DFT results

1. Ti2C (space group P-3m1): DFT-HSE06 formation energy -0.75 eV per atom
2. intermetallic Zr$_{3}$Bi$_{2}$Sn (space group Cmcm): DFT-PBEsol formation energy -0.44 eV per atom
3. mercury magnesium zinc telluride HgMg$_{2}$ZnTe$_{4}$ (space group Pmm2): AM05 formation energy -0.54 eV per atom
4. vanadium nickel silicide VNiSi (space group P-62m): rSCAN (remark: not the ground state; doubtful: it includes the strain energy of another functional's geometry) formation energy -0.60 eV per atom
5. C13H6Se12 (space group P-1): TM (remark: doubtful: it includes the strain energy of another functional's geometry) formation energy 0.37 eV per atom
6. Ti3Co2RuSi3 (space group Cm): DFT-r2SCAN formation energy -0.35 eV per atom
7. Ag2Cu3CoSn2 (space group Pm): DFT-PBEsol formation energy 0.08 eV per atom
8. Ga8P4As3Sb (space group P3m1): DFT-r2SCAN formation energy -0.41 eV per atom
9. intermetallic LiTaIrAl (space group F-43m): MS2 formation energy -0.63 eV per atom
10. SrCu$_{2}$GeSe$_{4}$ (space group P3$_{2}$21): DFT-r2SCAN formation energy -0.81 eV per atom
11. intermetallic HfRhIn$_{5}$ (space group P4/mmm): MS1 (remark: doubtful: it includes the strain energy of another functional's geometry) formation energy -0.28 eV per atom
12. thallium mercury tin sulfide Tl$_{2}$HgSnS$_{4}$ (space group C2): rSCAN (remark: doubtful: it includes the strain energy of another functional's geometry) formation energy -0.43 eV per atom